Compound; Space group; Theory; Average distance from Zr to its 9 nearest neighbors [angstrom]
orthorhombic ZrUS2Se2; No. 31; PBEsol; 2.794